DFT results

DFT (PBEsol) run on Li3PO4 in I4/mmm finished: electron effective mass = 1.04 m_e
PBE0 run on monoclinic Al₂Mg₃N₄ in C2/c, under uniaxial strain of -1.5% in the [001] direction finished: computed band gap = 4.7 eV
DFT (PBE) run on H2InTiO4 in Pm finished: density = 4.916 g/cm³, mean distance to the nearest neighbour = 1.431 Å, lattice constant a = 4.634 Å, lattice constant b = 3.170 Å, lattice constant c = 5.259 Å, β of the conventional cell = 90.37 °
r2SCAN+rVV10 run on HfNb4C5 in R-3m, +1.2% biaxial strain in the (0001) plane (remark: doubtful) finished: density of states within about 0.2 eV of the Fermi level = 0.224 states/eV per atom
DFT (PBE) run on YNi5Sn in Pnma finished: lattice constant a = 8.046 Å, lattice constant b = 4.858 Å, lattice constant c = 10.22 Å
DFT (r2SCAN) run on tetragonal C₂HfTa in P4/mmm, at the lattice parameters of TiTaC₂ finished: bulk modulus = 424 GPa
DFT-LDA run on CdSnSe2 in P-6m2 (remark: doubtful: it includes the strain energy of another functional's geometry) finished: formation energy = -0.2 eV/atom
DFT (PBE) run on tetragonal C₄CrNb₅Ru₁₀ in P4/m finished: largest spin moment on one atom = 2.500 μB
DFT-LDA run on orthorhombic Re₂ScTaV₂ in Imm2 finished: formation energy = -0.3 eV/atom
CHGNet 0.3.0 (machine-learned potential) run on rhombohedral BiFe₂O₆Ti in R3 finished: elastic constant C44 = 29.15 GPa, Poisson's ratio (Hill average) = 0.360, longitudinal speed of sound in a polycrystal = 4.954 km/s, transverse speed of sound in a polycrystal = 2.316 km/s, elastic Debye temperature = 337.8 K
rigid-ion Morse (force field) run on cubic BaO₆SrTi₂ in Fm3̄m, under uniaxial strain of -3% in the [111] direction finished: energy relative to the unstrained cell = 11.09 meV/atom, uniaxial stress, positive in tension = -9.550 GPa
DFT (r2SCAN) run on CaHfPd4P4 in C2/m finished: density of states within about 0.2 eV of the Fermi level = 0.283 states/eV per atom